DFT results

Task: estimate the r2SCAN+rVV10 result for rhombohedral NiPS3 [R-3] (calculated at 300 K).
Answer: size of cubic forces relative to harmonic forces in per cent for classical thermal motion 16, percent 4-phonon contribution to τ⁻¹ of heat-carrying phonons 5 and Wigner coherence term as a percentage of total κ_L 2

Task: estimate the r2SCAN+rVV10 result for monoclinic In3AsP2 [Cc] (calculated at 600 K).
Answer: size of cubic forces relative to harmonic forces in per cent for classical thermal motion 26 and percent 4-phonon contribution to τ⁻¹ of heat-carrying phonons 38

Task: estimate the DFT (r2SCAN) result for cubic Mn5GaSe8 [F-43m] (calculated at 300 K).
Answer: size of cubic forces relative to harmonic forces in per cent for classical thermal motion 23, percent 4-phonon contribution to τ⁻¹ of heat-carrying phonons 7 and Wigner coherence term as a percentage of total κ_L 6

Q: What does r2SCAN+U give for CePO4 [P6222] (at 300 K)?
A: The size of cubic forces relative to harmonic forces in per cent for classical thermal motion is 13, the percent 4-phonon contribution to τ⁻¹ of heat-carrying phonons is 9 and the Wigner coherence term as a percentage of total κ_L is 6.

Task: estimate the DFT (r2SCAN) result for cubic Co21Ge2B6 [Fm-3m] (calculated at 600 K).
Answer: size of cubic forces relative to harmonic forces in per cent for classical thermal motion 24, percent 4-phonon contribution to τ⁻¹ of heat-carrying phonons 11 and Wigner coherence term as a percentage of total κ_L 17

Q: What does DFT (r2SCAN) give for orthorhombic LaYbS3 [Pnma] (calculated at 300 K)?
A: The size of cubic forces relative to harmonic forces in per cent for classical thermal motion is 20, the percent 4-phonon contribution to τ⁻¹ of heat-carrying phonons is 16 and the Wigner coherence term as a percentage of total κ_L is 13.

Q: What does r2SCAN+U give for ScAlCr2O6 [R3] (at 600 K)?
A: The size of cubic forces relative to harmonic forces in per cent for classical thermal motion is 18, the percent 4-phonon contribution to τ⁻¹ of heat-carrying phonons is 4 and the Wigner coherence term as a percentage of total κ_L is 6.

Task: estimate the DFT (r2SCAN) result for tetragonal Cu2ZnHfS4 [I-42m] (calculated at 300 K).
Answer: size of cubic forces relative to harmonic forces in per cent for classical thermal motion 21, percent 4-phonon contribution to τ⁻¹ of heat-carrying phonons 22 and Wigner coherence term as a percentage of total κ_L 3

Task: estimate the DFT (r2SCAN) result for monoclinic K3Cr11S18 [C2/m] (calculated at 300 K).
Answer: size of cubic forces relative to harmonic forces in per cent for classical thermal motion 16, percent 4-phonon contribution to τ⁻¹ of heat-carrying phonons 13 and Wigner coherence term as a percentage of total κ_L 6

Task: estimate the r2SCAN+rVV10 result for rhombohedral Sr3US6 [R-3c] (calculated at 300 K).
Answer: size of cubic forces relative to harmonic forces in per cent for classical thermal motion 17, percent 4-phonon contribution to τ⁻¹ of heat-carrying phonons 7 and Wigner coherence term as a percentage of total κ_L 14

Task: estimate the DFT (r2SCAN) result for tetragonal Zr2Si [I4/mcm] (calculated at 600 K).
Answer: size of cubic forces relative to harmonic forces in per cent for classical thermal motion 16, percent 4-phonon contribution to τ⁻¹ of heat-carrying phonons 7 and Wigner coherence term as a percentage of total κ_L 1

Task: estimate the r2SCAN+rVV10 result for tetragonal ordered Hg0.5Zn0.5Se [P-4m2] (calculated at 300 K).
Answer: size of cubic forces relative to harmonic forces in per cent for classical thermal motion 23, percent 4-phonon contribution to τ⁻¹ of heat-carrying phonons 35 and Wigner coherence term as a percentage of total κ_L 7

Task: estimate the r2SCAN+rVV10 result for monoclinic Sr2SnSbAs [P21/m] (calculated at 300 K).
Answer: size of cubic forces relative to harmonic forces in per cent for classical thermal motion 20, percent 4-phonon contribution to τ⁻¹ of heat-carrying phonons 6 and Wigner coherence term as a percentage of total κ_L 6

Task: estimate the r2SCAN+rVV10 result for BaLa2Se4 [Pnma] (at 600 K).
Answer: size of cubic forces relative to harmonic forces in per cent for classical thermal motion 26, percent 4-phonon contribution to τ⁻¹ of heat-carrying phonons 15 and Wigner coherence term as a percentage of total κ_L 29

Q: What does DFT (r2SCAN) give for rhombohedral ZnInPS [R3m] (calculated at 300 K)?
A: The size of cubic forces relative to harmonic forces in per cent for classical thermal motion is 19, the percent 4-phonon contribution to τ⁻¹ of heat-carrying phonons is 15 and the Wigner coherence term as a percentage of total κ_L is 1.

Task: estimate the DFT (r2SCAN) result for hexagonal CoAuS2 [P63/mmc] (calculated at 300 K).
Answer: size of cubic forces relative to harmonic forces in per cent for classical thermal motion 15, percent 4-phonon contribution to τ⁻¹ of heat-carrying phonons 14 and Wigner coherence term as a percentage of total κ_L 0.00

Q: What does DFT (r2SCAN) give for cubic Na2WO4 (calculated at 300 K)?
A: The size of cubic forces relative to harmonic forces in per cent for classical thermal motion is 15, the percent 4-phonon contribution to τ⁻¹ of heat-carrying phonons is 11 and the Wigner coherence term as a percentage of total κ_L is 13.

Q: What does r2SCAN+rVV10 give for monoclinic BaSb2O4 [C2/m] (calculated at 300 K)?
A: The size of cubic forces relative to harmonic forces in per cent for classical thermal motion is 16, the percent 4-phonon contribution to τ⁻¹ of heat-carrying phonons is 9 and the Wigner coherence term as a percentage of total κ_L is 12.

Q: What does DFT (r2SCAN) give for kotoite (Mg3(BO3)2) (calculated at 300 K)?
A: The size of cubic forces relative to harmonic forces in per cent for classical thermal motion is 13, the percent 4-phonon contribution to τ⁻¹ of heat-carrying phonons is 5 and the Wigner coherence term as a percentage of total κ_L is 4.

Q: What does r2SCAN+U give for rhombohedral NiTiF6 [R-3] (calculated at 300 K)?
A: The size of cubic forces relative to harmonic forces in per cent for classical thermal motion is 19, the percent 4-phonon contribution to τ⁻¹ of heat-carrying phonons is 14 and the Wigner coherence term as a percentage of total κ_L is 6.

Q: What does r2SCAN+rVV10 give for tetragonal ordered In0.5Al0.5Sb [I-42d] (calculated at 600 K)?
A: The size of cubic forces relative to harmonic forces in per cent for classical thermal motion is 25, the percent 4-phonon contribution to τ⁻¹ of heat-carrying phonons is 25 and the Wigner coherence term as a percentage of total κ_L is 2.

Q: What does r2SCAN+U give for orthorhombic NdCoO3 [Pnma] (calculated at 600 K)?
A: The size of cubic forces relative to harmonic forces in per cent for classical thermal motion is 21, the percent 4-phonon contribution to τ⁻¹ of heat-carrying phonons is 13 and the Wigner coherence term as a percentage of total κ_L is 17.

Task: estimate the DFT (r2SCAN) result for trigonal FePt2O6 [P-31m] (calculated at 300 K).
Answer: size of cubic forces relative to harmonic forces in per cent for classical thermal motion 13, percent 4-phonon contribution to τ⁻¹ of heat-carrying phonons 7 and Wigner coherence term as a percentage of total κ_L 2

Q: What does r2SCAN+U give for monoclinic Fe(SeO3)F [P21/c] (calculated at 600 K)?
A: The size of cubic forces relative to harmonic forces in per cent for classical thermal motion is 23, the percent 4-phonon contribution to τ⁻¹ of heat-carrying phonons is 19 and the Wigner coherence term as a percentage of total κ_L is 24.